Calculated properties

According to r²SCAN+rVV10, a Mo atom (in ClMoO2; bonded to 2 O and Cl, and to Si of the surface) of reacted MoO2Cl2 (split into ClMoO2 (on Si) and Cl (on Si)) on clean Si(100)-p(2×2) with buckled dimers (adsorbed at an areal density of 0.85/nm²) (remark: other products may be lower) has a shortest Mo-O bond distance of 1.91 Å, a longest Mo–O bond length of 1.92 Å, a r(Mo-Cl) of 2.25 Å, a bond length between adsorbate Mo and surface Si of 2.46 Å and a height z (z = 0 at the top heavy atom of the adsorbate-free surface) of 1.7 Å.
According to rev-vdW-DF2, the band of the Hf-O stretch of O bonded to Hf and Mo (mixed with the antisymmetric Hf-O stretch of O bonded to three Hf and Mo; Mo-O stretch of O bonded to three Hf and Mo; one mode per cell) at the reacting site before the step O-MoO2Cl* + H2O → O-MoO2(OH)* + HCl (earlier: MoO2Cl2 binds at O-H and loses Cl as HCl) on hydroxylated monoclinic HfO2(-111) with terminal and bridging OH densities of 2.3 and 2.3 nm⁻² respectively (A_cell = 1.3 nm²) (remark: such values missed their lab check in r2SCAN+rVV10; less sure, as it couples to atoms that were held) has an ω_harm of 491 cm⁻¹.
At the r²SCAN level, an O atom (bonded to 4 In; to 3 In without the defect; 2.93 Å from the defect) at an O vacancy holding one H (charge -1; as H on metal; the missing O was bonded to 2 In and 2 Zn; nearest metals In at 1.6 Å, In at 2.0 Å, Zn at 2.1 Å, Zn at 3.2 Å and Zn at 3.5 Å) in a-InGaZnO (In:Ga:Zn = 5:1:3) (remark: not checked against measurements; a learned potential made the glass; metals trap two of the electrons, and in HSE06 such forms are almost never as stable as charge +1; without the cell's charged background, about 0.2 eV higher per unit of positive charge; with the core hole its sign may differ) shows an O 1s BE shift (initial state only) vs. mean O BE of the defect-free film of 0.09 eV and an O 1s BE shift (initial state only, same atom, defective minus pristine) of 0.44 eV.
According to RPBE//rev-vdW-DF2, the reaction CH3OH* → CH3O* + H* on Mo(110) precovered with 10.7 O per nm² (1.12 nm² cell) (remark: not checked against measurements; the layer rearranges into a lower form than its reference; the layer has a lower arrangement that the search missed) has a reaction energy for separately adsorbed reactants and products of -1.03 eV.
At the LAK on r²SCAN geometries level, a Zn atom (bonded to 4 O; 3.00 Å from the defect) at an O vacancy holding one H (charge -1; as H on metal; the missing O was bonded to 1 In and 2 Ga; nearest metals Ga at 1.7 Å, In at 1.8 Å, Ga at 2.1 Å, Ga at 3.0 Å and Ga at 3.5 Å) in a-InGaZnO (In:Ga:Zn = 2:3:1) (remark: such values missed their lab check; a learned potential made the glass; the structure isn't a minimum in HSE06; metals trap two of the electrons, and in HSE06 such forms are almost never as stable as charge +1; includes a lasting rearrangement of the glass) shows a QCC C_Q for Zn-67 of 23.8 MHz.
According to HSE06, oxygen interstitial near the heterointerface of an amorphous HfO2 film on amorphous In3GaZn2O8 (in a-In3GaZn2O8 0.3 Å from interface 2, nearest neighbours 1 Hf + 1 In + 1 O when q = 0, 2 Hf + 1 In when q = -2) (remark: one site in one model; a metastable level; the glass itself may hold the carrier; not converged with the cell's size; its depth differs with its charge; this method missed its lab check; includes rebonding) has a charge transition level above the a-In3GaZn2O8 VBM for -1 → -2, at the fixed geometry of the initial charge state of 3.46 eV, an E(q = -2, geometry of q = -1) − E(q = -2, relaxed geometry) of 1.98 eV and a mass-weighted displacement ΔQ between charge states -1 and -2 of 15.9 amu^½ Å.
At the PBEsol level, H at the Σ3 STGB (boundary plane (111), tilt axis [1-10]) in bcc W (number of solute atoms per unit GB area = 1.44 nm⁻²) (remark: the same calculation in r2SCAN missed its lab check) shows a strongest-binding-site segregation energy, relative to the most stable site in bulk W (negative if bound) of -1.21 eV.
At the binary-encounter-Bethe (BEB) theory on G0W0 levels//ωB97X-D3(BJ) level, gaseous ZrHCl2 (name: dichlorohydridozirconium) (remark: not checked against measurements) shows a kiz (Maxwellian, Te = 2 eV) of 4.4e-16 m³/s, a kiz (Maxwellian, Te = 3 eV) of 3.3e-15 m³/s, a kiz (Maxwellian, Te = 5 eV) of 2e-14 m³/s and a kiz (Maxwellian, Te = 10 eV) of 9.5e-14 m³/s.
According to rev-vdW-DF2, the band of the antisymmetric Si-C stretch of CH3 bonded to Si (mixed with the skeletal bend at Si bonded to two C and two O; rock of CH3 bonded to Si; one mode per cell) at the reacting site after the step O-H* + SiMe3(OMe) → O-SiMe2(OMe)* + CH4 on amorphous SiO2 with 4.1 OH per nm² (1.5 nm² cell) (remark: one small patch, and a learned potential made the glass; the product may have lower forms) has an average interatomic distance in the bonds that stretch of 1.856 Å.
According to rev-vdW-DF2, CH3NH on the Al-terminated (10-11) surface of Ni2Al3 (remark: this method missed its lab check) has a ΔEf (vs. CH4(g), NH3(g), H2(g)) of -0.70 eV.
At the RPBE ΔSCF on r²SCAN+rVV10 geometries level, a Cl atom (bonded to Hf, and to 3 Co of the surface; one of 2 alike) of intact adsorbed HfCp2Cl2 on clean (0001) surface of cobalt (adsorbed at an areal density of 1.19/nm²) (remark: not checked against measurements) shows a core-level Cl 2p3/2 binding-energy shift (relative to Cl bonded to Hf in gaseous HfCp2Cl2, after adding the adsorbate-free surface's work function) of 0.08 eV.
At the r²SCAN level, a near-interface V_O at the cation-terminated In0.5Ga0.5As(001)/Al2O3 interface (0.1 Å inside In0.5Ga0.5As from interface 1, the cation-terminated top In0.5Ga0.5As (001) surface capped by Al2O3) (remark: one site in one model; one charge is only metastable; the same calculation in HSE06 missed its lab check) shows a (+2/0) charge transition level above the VBM of In0.5Ga0.5As of -0.49 eV, a (0/-1) charge transition level above the VBM of In0.5Ga0.5As of 2.59 eV, a (0/-2) charge transition level above the VBM of In0.5Ga0.5As of 1.76 eV and a (-1/-2) charge transition level above the VBM of In0.5Ga0.5As of 0.94 eV.
At the ωB97M-V on a saddle from the learned potential OrbMol-v2 level, gas-phase ligand exchange between In(C2H5)(CH3)2 and Zn(C2H5)2 to form In(C2H5)2(CH3) and Zn(C2H5)(CH3) (remark: not checked against measurements; DFT didn't confirm this saddle) shows a singlet TS electronic energy with respect to the isolated reactants of -27.7 kJ/mol.
According to LAK on r²SCAN geometries, C-doped BP (F-43m, 6.25% of B sites substituted, 2.7×10²¹ cm⁻³) (neutral dopants on a regular lattice, r2SCAN cell of the dopant-free crystal, SOC off) (remark: the same calculation in HSE06 missed its lab check) has an optical effective mass for the same electron doping modeled by a rigid Fermi-level shift in the undoped host of 0.452 m0 and a bare plasma energy for the same number of electrons in the rigid bands of the undoped host of 2.86 eV.
At the HSE06 on r²SCAN geometries level, an O atom (neighbours Ga at 1.88 Å (which has 4 O), Zn at 1.99 Å (4 O), Zn at 2.01 Å (4 O), Zn at 2.02 Å (4 O); 2.99 Å from the defect) at an O vacancy holding one H (charge +1; as H on metal; the missing O was bonded to 2 Ga and 1 Zn; nearest metals Ga at 1.8 Å, Zn at 2.2 Å, Ga at 2.9 Å, Zn at 3.1 Å and Zn at 3.2 Å) in a-InGaZnO (In:Ga:Zn = 1:1:2) (remark: such values missed their lab check; a learned potential made the glass; includes a lasting rearrangement of the glass) shows a ¹⁷O quadrupolar coupling constant C_Q of -3.07 MHz and an asymmetry parameter of the nuclear quadrupole interaction of 0.42.
At the PBEsol + non-self-consistent spin-orbit coupling on rescaled r²SCAN geometries level, a free-standing 0.46 nm thick (10-10) film of Al3Ir (space group P63/mmc) (4 atomic layers, both faces Al-terminated, 300 K, current along [1-210]) (remark: not checked against measurements; partly reconstructed from the ideal cut) shows a ballistic electrical conductance per unit width with a rigid -0.2 eV shift of the Fermi level of 3.70 G₀/nm, a ballistic electrical conductance per unit width with a rigid -0.1 eV shift of the Fermi level of 3.22 G₀/nm, a ballistic electrical conductance per unit width with a rigid +0.1 eV shift of the Fermi level of 3.15 G₀/nm and a ballistic electrical conductance per unit width with a rigid +0.2 eV shift of the Fermi level of 2.92 G₀/nm.